Task: estimate the DFT-r2SCAN result for Y$_2$Ti$_2$O$_5$Se$_2$ (space group I4/mmm, #139).
Answer: mean Bader charge (Y) 2.08 e, mean Bader charge (Ti) 2.32 e, mean Bader charge (O) -1.26 e and mean Bader charge (Se) -1.25 e

Task: estimate the DFT-r2SCAN result for Pt$_2$AuIn$_2$ (space group P4/mbm, #127).
Answer: interband ε2 (0.5 eV) 71, interband ε2 (0.75 eV) 28, interband ε2 (1 eV) 27, interband ε2 (1.25 eV) 23, interband ε2 (1.5 eV) 21 and interband ε2 (2 eV) 14